Compound; Symmetry; Theory; Shortest Te–neighbor distance in the first coordination shell [Å]; Distance from tellurium to the furthest atom in its first coordination sphere [Å]
W₃MoS₄Te₄; Pm, no. 6; r2SCAN+D3(BJ); 2.702; 2.761
CdMg₂ZnTe₄; Cm, no. 8; r2SCAN; 2.674; 2.838
Ge₂SeTe; P2₁/m, no. 11; r2SCAN+rVV10; 2.794; 3.400
BiVTe₄; P2/m, no. 10; PBEsol; 2.657; 2.704
NiVTe4; P21/m; PBEsol; 2.535; 2.714
InAlSe₂Te; Cm, no. 8; PBE+D3(BJ); 2.822; 3.249
monoclinic Cr₃Te₄; -; PBE; 2.715; 2.846
In₃GaTe₂Se₂; Cm, no. 8; PBE+D3(BJ); 2.691; 2.839